Q: What does harmonic transition-state theory on RPBE//rev-vdW-DF2 give for the reaction Si3H8* → SiH3SiH2* + SiH3* on Si-terminated Mo3Si(110) precovered with 5.9 I per nm² (1.35 nm² cell) (remark: an adsorbed state may be short-lived; the layer rearranges into a higher form than its reference, and a lower one may exist; no saddle, and the path may rise further)?
A: The log10 of the backward rate constant in s⁻¹ (300 °C, per site at unit coverages) is 1.6.

Task: estimate the r2SCAN meta-GGA result for an O vacancy with added F near the interface of HfO2/SiO2 on Si(001) (model 2) (0.0 Å into the Si from interface 1, the upper (001) face of Si against SiO2) (remark: one site in one model; not checked against measurements).
Answer: passivation reaction energy (negative if exothermic) exchanging atoms with F2 molecules (Fermi level at mid-gap of Si) -3.61 eV and passivation reaction energy (negative if exothermic) from HF, releasing 1/2 H2 (Fermi level at mid-gap of Si) -0.80 eV

Q: What does r2SCAN on r2SCAN+rVV10 geometries give for the reaction Si-C + H2S → Si-SH + H-C of one molecule with one Si-C bond in amorphous silicon oxycarbide with 9% C and no H (modelled as Si42C10O64) (at one 1.89 Å bond picked as typical, with the attacked Si bonded to 2 O and 2 C, and the leaving C to 4 Si at angles of 82°, 112° and 120° to the bond) (remark: the same calculation in r2SCAN+rVV10 missed its lab check on reaction energies; the glass is a bond-switching model)?
A: The reaction energy (from the free gas and the empty glass, negative if favourable) is 1.82 eV.

Q: What does ωB97M-V//ωB97X-D3(BJ) give for a reaction intermediate of HfF4 + Ga(CH3)3 → Hf(CH3)F3 + Ga(CH3)2F (ligand exchange, gas phase) (singlet, with both the reactant and the product bonds) (remark: not checked against measurements)?
A: The enthalpy at 298 K relative to the separated reactants is -46.6 kJ/mol.

Task: estimate the r2SCAN+rVV10 result for a single Fe adatom on monolayer WS2.
Answer: distance to the nearest S atom (at the easiest hop's saddle) 2.09 Å, height above the clean surface's outermost atom (at the easiest hop's saddle) 1.21 Å, Bader charge (at the easiest hop's saddle) 0.67 e and magnitude of its Hirshfeld spin moment (at the easiest hop's saddle) 2.37 μB

Q: What does r2SCAN meta-GGA give for an O atom (bonded to 1 In and 2 Ga; 2.89 Å from the defect) at an O vacancy with one H 3.7 Å away (charge -1; as H on metal; the missing O was bonded to 1 In, 1 Ga and 2 Zn; the metals nearest to the vacant site are Ga at 1.2 Å, Ga at 1.7 Å, Ga at 2.8 Å, Zn at 3.0 Å and In at 3.3 Å) in amorphous InGaZnO4 quenched at 3 K/ps (remark: such values missed their lab check; a learned potential made the glass; it may ionize in a larger cell; metals trap two of the electrons, and in HSE06 such forms are almost never as stable as charge +1)?
A: The quadrupole coupling C_Q of ¹⁷O is 5.66 MHz and the field-gradient asymmetry η is 0.23.

Q: What does r2SCAN meta-GGA give for an O atom (bonded to 1 Ga and 2 Zn; 3.89 Å from the defect) at interstitial H (charge +1; as a hydroxyl; nearest metals Zn at 2.3 Å, Zn at 2.3 Å, Ga at 2.4 Å, Zn at 2.5 Å and Ga at 3.0 Å) in amorphous Ga-Zn oxide (Ga:Zn = 1:1) (remark: such values missed their lab check; a learned potential made the glass)?
A: The quadrupole coupling C_Q of ¹⁷O is 3.75 MHz and the field-gradient asymmetry η is 0.71.

Q: What does PW6B95-D3(BJ)//ωB97X-D3(BJ) give for the metathesis reaction TaHCl4 + AlH3 → TaH2Cl3 + AlH2Cl in the gas phase (remark: not checked against measurements)?
A: The reaction enthalpy at 298 K is -16.0 kJ/mol.